r²SCAN+U gives trigonal NiAlIrO6 (P-31c, #163) a states at Fermi level with spin-orbit coupling of 0.36 per eV per atom.
DFT-r2SCAN gives orthorhombic FeCoRhIr (Pmmm, #47) a states at Fermi level with spin-orbit coupling of 0.59 per eV per atom and a cohesive energy with spin-orbit coupling of 5.28 eV/atom.
DFT-r2SCAN gives BaMg4Sn8 (I4/mmm) a states at Fermi level with spin-orbit coupling of 0.49 per eV per atom.
DFT-r2SCAN predicts that LaNi4Sn2 (I4/mcm) has a states at Fermi level with spin-orbit coupling of 0.57 per eV per atom.